DFT results

reaction RuCp2(g) + 15 H2(g) → Ru(s) + 10 CH4(g) | RPBE//rev-vdW-DF2 (remark: this method missed its lab check, putting depositions too far uphill) | electronic energy change of the reaction, ΔE -13.00 eV | reaction free energy at 200 °C with each gas at 1 bar -7.88 eV | reaction free energy at 300 °C with each gas at 1 bar -7.29 eV | reaction free energy at 400 °C with each gas at 1 bar -6.65 eV
reaction Mo((CH3)3CN)2(N(CH3)2)2(g) + 2 NH3(g) → Mo(s) + 3 HN(CH3)2(g) + 3 CH3NCH2(g) | r2SCAN+rVV10//rev-vdW-DF2 (remark: this method missed its lab check, putting depositions too far uphill) | electronic energy change of the reaction, ΔE 4.81 eV | reaction free energy at 200 °C with each gas at 1 bar 2.18 eV | reaction free energy at 300 °C with each gas at 1 bar 1.69 eV | reaction free energy at 400 °C with each gas at 1 bar 1.20 eV
reaction Rh(hfac)(CO)2(g) + 3 HCOOH(g) → Rh(s) + 10 CO(g) + 1/2 H2(g) + 6 HF(g), hfac: hexafluoroacetylacetonate | optB88-vdW//rev-vdW-DF2 (remark: this method missed its lab check, putting depositions too far uphill) | electronic energy change of the reaction, ΔE 7.02 eV | reaction free energy at 200 °C with each gas at 1 bar -2.99 eV | reaction free energy at 300 °C with each gas at 1 bar -4.87 eV | reaction free energy at 400 °C with each gas at 1 bar -6.74 eV
reaction Ir(acac)(CO)2(g) → Ir(s) + 3/2 C2H4(g) + 4 CO(g) + 1/2 H2(g), acac: acetylacetonate | RPBE//rev-vdW-DF2 (remark: this method missed its lab check, putting depositions too far uphill) | electronic energy change of the reaction, ΔE 4.14 eV | reaction free energy at 200 °C with each gas at 1 bar 0.07 eV | reaction free energy at 300 °C with each gas at 1 bar -0.68 eV | reaction free energy at 400 °C with each gas at 1 bar -1.42 eV